Calculated properties

r2SCAN+U+rVV10 gives AgCoO<sub>4</sub>P (space group No. 2) a bulk elastic modulus of 85 GPa. r²SCAN gives Al<sub>2</sub>Hf<sub>6</sub>Ni (space group No. 40) a bulk elastic modulus of 125 GPa.